Calculated properties

DFT-r2SCAN gives CoSi [P213] (B20 structure, in tension along [110], other stresses relaxed) a tensile stress (true) at 13.2% extension of 26.5 GPa and a tensile stress (true) at 15% extension of 25.5 GPa.
DFT-r2SCAN gives AlP [F-43m] (in tension along [110], other stresses relaxed) a tensile stress (true) at 15% extension of 14.8 GPa, a tensile stress (true) at 17.5% extension of 16.2 GPa, a tensile stress (true) at 20% extension of 17.4 GPa, a tensile stress (true) at 22.5% extension of 18.2 GPa, a tensile stress (true) at 25% extension of 18.8 GPa and a tensile stress (true) at 27.5% extension of 19.0 GPa.
DFT-PBEsol gives V2AlC [P63/mmc] (MAX-phase structure, in tension along [2-1-10], other stresses relaxed) (remark: past the first instability in r2SCAN) a tensile stress (true) at 20% extension of 33.1 GPa, a tensile stress (true) at 22.5% extension of 33.9 GPa, a tensile stress (true) at 25% extension of 33.9 GPa and a tensile stress (true) at 27.5% extension of 22.2 GPa.
RPBE predicts that CdSe [F-43m] (under [110] uniaxial tensile stress) has a tensile stress (true) at 30% extension of 5.54 GPa and a tensile stress (true) at 32.5% extension of 5.41 GPa.
RPBE predicts that ZrN [Fm-3m] (in uniaxial strain normal to (110), lateral lattice held) (remark: past the first instability in r2SCAN) has a tensile stress (true) at 36% extension of 41.9 GPa.
RPBE gives ZnO [P6_3mc] (B4 phase, fixed isotropic pressure 8 GPa, tensile axis [0001], all other stresses relaxed, hydrostatic state as the reference for stress and strain) a tensile stress (true) at 21.2% extension of 25.4 GPa and a tensile stress (true) at 22.5% extension of 13.2 GPa.
RPBE gives ordered Sc-for-Ru substitution (1 per 16 Ru sites) in Ru [P6_3/mmc] (charge-neutral Ru15Sc cell with P-6m2 symmetry, under [0001] uniaxial tensile stress, remaining stresses zero) a tensile stress (true) at 1% extension of 4.17 GPa, a tensile stress (true) at 2.5% extension of 9.89 GPa, a tensile stress (true) at 5% extension of 17.9 GPa, a tensile stress (true) at 7.5% extension of 23.9 GPa, a tensile stress (true) at 10% extension of 26.9 GPa and a tensile stress (true) at 12.5% extension of 27.9 GPa.
DFT-r2SCAN gives RhSi [P2_13] (B20 structure, tensile strain along [111] with all other stress components zero) a tensile stress (true) at 15% extension of 19.2 GPa, a tensile stress (true) at 17.5% extension of 19.5 GPa, a tensile stress (true) at 20% extension of 19.6 GPa, a tensile stress (true) at 22.5% extension of 19.5 GPa and a tensile stress (true) at 25% extension of 19.1 GPa.
RPBE predicts that ordered Hf-for-Ti substitution (1 per 8 Ti sites) in TiN [Fm-3m] (neutral Ti7HfN8 cell of symmetry Fm-3m, in tension along [100], other stresses relaxed) has a tensile stress (true) at 15% extension of 27.2 GPa and a tensile stress (true) at 17.5% extension of 26.4 GPa.
DFT-r2SCAN gives MgO [Fm-3m] (under [100] uniaxial tensile stress) (remark: past the first instability in r2SCAN) a tensile stress (true) at 10% extension of 15.0 GPa.
DFT-r2SCAN predicts that ZrO2 [P4_2/nmc] (tetragonal phase, pulled along [100] with every other stress component zero) has a tensile stress (true) at 1% extension of 2.31 GPa.
RPBE predicts that Al3Nb [I4/mmm] (D022 structure, [001] tensile loading, all other stress components relaxed to zero) (remark: past the first instability in r2SCAN) has a tensile stress (true) at 17.5% extension of 26.6 GPa, a tensile stress (true) at 20% extension of 27.6 GPa, a tensile stress (true) at 22.5% extension of 28.1 GPa, a tensile stress (true) at 25% extension of 28.2 GPa, a tensile stress (true) at 27.5% extension of 27.9 GPa and a tensile stress (true) at 30% extension of 27.3 GPa.